First-principles data

InAl3P4 [#215], Ta(i) center, chemically ordered alloy by r2SCAN with HSE06 band edges (remark: a lower state may be missing; such peaks were too low in GaN) -> emission peak if radiative (hole capture at charge +1) 1.08 eV
HfSiO4 [#141], Er(Si) center by r2SCAN with HSE06 band edges + a polaron self-interaction correction (remark: such peaks were too low in GaN; this method missed its lab check on levels) -> emission peak if radiative (electron capture at charge 0) 3.65 eV
InAl7N8 [#8], Nb(Al) center, ordered compound, not a random alloy, Wyckoff site 4b, 4 × N at d_avg = 1.90 Å by r2SCAN with HSE06 band edges (remark: such peaks were too low in GaN) -> emission peak if radiative (hole capture at charge +1) 1.94 eV
Al7BN8 [#8], Si(i) center, chemically ordered alloy by r2SCAN with HSE06 band edges (remark: a lower state may be missing; the guest may have taken a host atom's site; an unsure finite-size correction; such peaks were too low in GaN) -> emission peak if radiative (electron capture at charge +4) 1.62 eV
tetragonal perovskite BaTiO3, Ca(Ti) center by r2SCAN with HSE06 band edges + a polaron self-interaction correction (remark: the perfect host is probably unstable at 0 K; a charge may not be stable; such peaks were too low in GaN) -> emission peak if radiative (electron capture at charge -1) 1.92 eV
HfZrO4 [#2], Co(Hf) center, chemically ordered alloy by r2SCAN with HSE06 band edges (remark: such peaks were too low in GaN; this method missed its lab check on levels) -> emission peak if radiative (electron capture at charge -1) 2.18 eV